Simulation summary

Formula	Space group	System	Method	Remark	γ<sub>surf</sub> [J m-2]
Ga<sub>2</sub>ZnSiP<sub>4</sub>	I-42m	(102) face	r2SCAN	-	0.96
Os<sub>4</sub>GeSi<sub>3</sub>	R3	(3-2-12) face	r2SCAN	may be polar	2.35